Computed values

Q: What does r²SCAN+rVV10 give for rutile TiO2 with 1 Ge for Ti in 8 formula units ((110) film clamped to the lattice of MoO2, space group Cm) (remark: not checked against measurements; for one orientation of the dopants)?
A: The effective coordination number of Ge is 5.1, the largest displacement of Ge from its ideal site is 0.23 Å and the largest displacement of O from its ideal site is 0.06 Å.